First-principles data

compound; space group; system; functional; result
InGaAlAs3; C2; Bi substituting for As (next to 1 Al, 1 Ga and 2 In), 1 in 18; DFT (r2SCAN); "lattice constant a 5.842 Å; lattice constant b 17.53 Å; lattice constant c 5.863 Å; mean distance from the doped site to its 4 nearest neighbours 2.724 Å; change in volume per atom 1.841 %"
cubic NaCaCrH₆; F4̄3m; -; DFT (PBEsol); lattice constant a 7.168 Å
MgZn3S4; P-43m; Cd substituting for Zn, 1 in 12; DFT (r2SCAN); "lattice constant a 5.487 Å; mean distance from the doped site to its 4 nearest neighbours 2.519 Å; change in volume per atom 1.627 %"
monoclinic ordered Mg₀.₂₅Hg₀.₂₅Cd₀.₅S; Cm; -; hybrid DFT (HSE06); "lattice constant a 7.170 Å; lattice constant b 4.139 Å; lattice constant c 13.65 Å; density 4.812 g/cm³; mean distance to the nearest neighbour 2.515 Å; mean distance from Cd to its 4 nearest neighbours 2.545 Å"